Simulation summary

pair of neutral Y and Re atoms in vacuum, Φ = V/V<sub>C</sub>, with V<sub>C</sub> the bare-nucleus Coulomb repulsion, lowest electronic state found by scalar-relativistic r2SCAN (remark: not checked against measurements) => screening function (0.8 Å apart) 0.0115, screening function (0.9 Å apart) 0.00780, screening function (1 Å apart) 0.00526
an isolated pair of neutral Ca and As atoms, lowest electronic state found, the interaction energy over the bare nuclei's repulsion by scalar-relativistic r2SCAN (remark: not checked against measurements) => screening function (0.5 Å apart) 0.0637, screening function (0.6 Å apart) 0.0420, screening function (0.7 Å apart) 0.0296, screening function (0.8 Å apart) 0.0218, screening function (0.9 Å apart) 0.0162, screening function (1 Å apart) 0.0119